Calculated properties

atomic hydrogen adsorbed as a layer on Co(0001), in-plane cell area 0.85 nm²; RPBE//rev-vdW-DF2 (remark: not checked against measurements); average formation energy per adsorbed species at 1.2 per square nanometre, relative to H2 in the gas phase: -0.44 eV; average formation energy per adsorbed species at 4.7 per square nanometre, relative to H2 in the gas phase: -0.37 eV; average formation energy per adsorbed species at 7.1 per square nanometre, relative to H2 in the gas phase: -0.37 eV; average formation energy per adsorbed species at 9.4 per square nanometre, relative to H2 in the gas phase: -0.36 eV; average formation energy per adsorbed species at 11.8 per square nanometre, relative to H2 in the gas phase: -0.33 eV; average formation energy per adsorbed species at 14.1 per square nanometre, relative to H2 in the gas phase: -0.31 eV